Simulation summary

r²SCAN+rVV10 with HSE06 band edges gives the BiTeBr/ZrS2 vdW heterojunction a conduction band offset ΔEc (positive if lower in ZrS2) of -0.671 eV.
r²SCAN+rVV10 with HSE06 band edges gives the GaS/BiBrTe vdW heterojunction a conduction band offset ΔEc (positive if lower in BiBrTe) of 1.097 eV.
r²SCAN+rVV10 with HSE06 band edges predicts that the Bi2Se3/InSe vdW heterojunction has a conduction band offset ΔEc (positive if lower in InSe) of -1.424 eV.
r²SCAN+rVV10 with HSE06 band edges predicts that the Bi2Se3/SnS vdW heterojunction (remark: unreliable, as it has next to no gap) has a conduction band offset ΔEc (positive if lower in SnS) of -2.289 eV.
r²SCAN+rVV10 with HSE06 band edges gives the GaSe/BiTeBr vdW heterojunction a conduction band offset ΔEc (positive if lower in BiTeBr) of 2.306 eV.
r²SCAN+rVV10 with HSE06 band edges gives the Bi2Te2Se/GaS vdW heterojunction a conduction band offset ΔEc (positive if lower in GaS) of -1.561 eV.
r²SCAN+rVV10 with HSE06 band edges predicts that the arsenene/MgAl2Se4 vdW heterojunction has a conduction band offset ΔEc (positive if lower in MgAl2Se4) of -0.268 eV.
r²SCAN+rVV10 with HSE06 band edges gives the GeBi2Te4/SnS vdW heterojunction a conduction band offset ΔEc (positive if lower in SnS) of -1.712 eV.